DFT results

## diamond cubic Si, Al-Se pair (Al_{Si}–Se_{Si}), charge 0, spin 1/2, about C3v symmetry, nucleus: Si with 4 Si at 2.36 Å, 4.5 Å from the atom with the most spin, mean of 3 alike
hybrid DFT (HSE06) results
remark: probably depends on the cell's size; the isotropic part lacks core polarization
isotropic HFCC of ²⁹Si: -8.70 MHz
silicon-29 dipolar hyperfine coupling constant (A∥ − A_iso)/2: 0.06 MHz

## 3C-SiC, interstitial Si (Si_{i}), 3C polytype, charge +2, spin 1, about C3v symmetry, nucleus: Si with 4 C at 1.81 to 2.00 Å and 1 Si at 2.40 Å, 2.4 Å from the atom with the most spin, mean of 3 alike
PBEsol on HSE06 geometries results
remark: the ground state is unsure; the cell is far too small for this state; the isotropic part lacks core polarization
isotropic HFCC of ²⁹Si: -3.58 MHz
silicon-29 dipolar hyperfine coupling constant (A∥ − A_iso)/2: -1.55 MHz

## monoclinic ZrO2 [P21/c], Ca on Zr's site next to Si on Zr's site, charge -1, spin 1/2, about C1 symmetry, nucleus: Si with 4 O at 1.62 to 1.69 Å, part of the defect, 3.0 Å from the atom with the most spin
r2SCAN on HSE06 geometries results
remark: this charge is never the stable one; the isotropic part lacks core polarization
isotropic HFCC of ²⁹Si: 13.0 MHz
silicon-29 dipolar hyperfine coupling constant (A∥ − A_iso)/2: -0.33 MHz

## β-Si3N4 [P63/m], Nb on Si's site, charge -1, spin 1, about Cs symmetry, nucleus: Si with 4 N at 1.66 to 1.76 Å, 3.03 Å from the atom with the most spin, mean of 2 alike
hybrid DFT (HSE06) results
remark: the isotropic part lacks core polarization
isotropic HFCC of ²⁹Si: -15.1 MHz
silicon-29 dipolar hyperfine coupling constant (A∥ − A_iso)/2: -0.86 MHz

## alpha-quartz SiO2 [P3221], C-Li pair (C_{Si}–Li_{i}), charge 0, spin 1/2, about C1 symmetry, nucleus: Si with 4 O at 1.60 to 1.66 Å, 2.69 Å from the atom with the most spin
PBEsol on HSE06 geometries results
remark: the isotropic part lacks core polarization
isotropic HFCC of ²⁹Si: -15.0 MHz
silicon-29 dipolar hyperfine coupling constant (A∥ − A_iso)/2: -1.82 MHz